Q: What does PET-OMat-S (machine-learned potential) give for monoclinic Br6 Rb1 V1 (C2/m, No. 12)?
A: The average volume per atom is 37.1 Å³ per atom.

Q: What does r²SCAN+SOC give for trigonal N6 Nb2 W1 Zr3 (P3m1, No. 156)?
A: The ΔHf is -1.33 eV/atom.

Q: What does hybrid DFT (HSE06) give for K2ZnGeCl6 (R3) (-1.5% biaxial strain in the (10-10) plane)?
A: The frequency of the lowest Γ-point optical mode (negative values denote imaginary frequencies) is 31.28 cm^-1.

Q: What does DFT (PBEsol) give for hexagonal ordered Hf0.25Zr0.5Ti0.25N (P-6m2, No. 187)?
A: The average volume per atom is 11.1 Å³ per atom.

Q: What does DFT (r2SCAN) give for orthorhombic ordered Ba0.25Sr0.25Ca0.5I2 (Immm, No. 71)?
A: The hole effective mass (harmonic mean over directions) is 1.517 m_e, the max. Γ phonon freq. (computed cell) is 179.6 cm^-1 and the enthalpy of mixing ΔH_mix from the Cmmm end members SrCaI4 and BaCaI4 is 1.816 meV per atom.

Q: What does DFT (r2SCAN) give for cubic Li3 Sb1 (Fm-3m, No. 225)?
A: The ΔHf is -0.75 eV/atom.

Task: estimate the HSE12s result for CrGa (Cmcm) (remark: doubtful: it relaxed to a cell whose proportions differ from the given one's by over 8%).
Answer: DOS within ~0.2 eV of EF 0.293 states/eV per atom, spin polarisation near the Fermi level 8.35 % and highest spin magnetic moment among all atomic sites 4.105 Bohr magnetons

Q: What does hybrid DFT (HSE06) give for Sn2CrMoS8 (P3m1) (remark: not the ground state)?
A: The theoretical Eg is 0.00 eV.